Simulation summary

1. ZnMgSr₄Sb₄ [Cm, no. 8], under biaxial strain of -1.5% in the (001) plane: r²SCAN electron effective mass m* 0.30 m_0
2. In₂S₃ [Cc, no. 9], -4.5% [010] uniaxial strain, lateral dimensions fixed: GGA-PBEsol electron effective mass m* 0.18 m_0
3. Ti₄Pb₂O₉F₂ [C2/m, no. 12], under biaxial strain of -1% in the (010) plane: optB88-vdW electron effective mass m* 1.75 m_0
4. C₂₂H₁₈O₂ [P-1, no. 2], pressure: 3 GPa: rVV10 (remark: doubtful) electron effective mass m* 4.58 m_0
5. SnH₃BrClF [Pnma, no. 62]: r²SCAN+D3(BJ) (remark: doubtful) electron effective mass m* 2.92 m_0
6. SrMoS4 [I41/amd]: r²SCAN electron effective mass m* 0.59 m_0
7. Al₄SiC₄ [P6₃mc, no. 186], under biaxial strain of -3% in the (0001) plane: r²SCAN electron effective mass m* 0.34 m_0
8. C₁₀H₁₀Br₆IN₂P [C2/m, no. 12]: r²SCAN+D3(BJ) electron effective mass m* 0.79 m_0
9. Ag₂BaSiS₃Se [Cmm2, no. 35]: mBJ electron effective mass m* 0.31 m_0
10. ZnCd₂S₂Se [P3m1, no. 156], pressure: 6 GPa: DFT-LDA electron effective mass m* 0.12 m_0
11. Mg₄RbSb₃ [P4/mmm, no. 123], +1% [001] uniaxial strain, lateral dimensions fixed: AM05 electron effective mass m* 0.38 m_0
12. CO₂ [P4₂/mnm, no. 136]: DFT-LDA electron effective mass m* 0.84 m_0